Calculated properties

| compound | system | method | remark | impurity segregation energy from substitutional solution in bulk silicon, energetically most favourable site (negative if bound) [eV] |
|---|---|---|---|---|
| B substituting for Si at the Σ3 (112)[1-10] symmetric tilt grain boundary in diamond-cubic Si | charge state 0, one solute atom per 1.45 nm² | HSE | not checked against measurements; its zero is rough, as the thin grains aren't like the bulk; a carrier is delocalized, so it depends on the cell's size | -0.21 |